First-principles data

r²SCAN+rVV10 gives In2V2Te5 [P3m1] an energy of formation of -0.4 eV/atom.

r²SCAN+rVV10 predicts that Bi3 Sc3 Si4 [P2/m] has an energy of formation of -0.5 eV/atom.

r2SCAN gives Fe2 Ga1 Sm6 [Immm] (remark: 4f levels left out) a calculated band gap of 0.0 eV.

r²SCAN+rVV10 predicts that Al2 Nb1 Te6 V1 [P-1] has a density of 5.67 g/cm³, an energy above competing phases of 119 meV/atom and a cohesive energy of 3.86 eV/atom.

HSE06+D3 predicts that Nb1 O4 Se1 [Pnma] has a calculated least direct gap of 3.38 eV and a density of 4.70 g/cm³.

r²SCAN+rVV10 predicts that CoAu2Mo2Te5 [R-3m] (remark: the magnetic order is undecided) has a net moment of 0.2 μB/atom.

r²SCAN+rVV10 gives In1 Ni3 P5 [Pmn2<sub>1</sub>] an energy of formation of -0.4 eV/atom.

r²SCAN+rVV10 predicts that Al2 Mo1 O6 [P2<sub>1</sub>/c] has a density of 4.56 g/cm³, an energy above competing phases of 33 meV/atom and a cohesive energy of 6.17 eV/atom.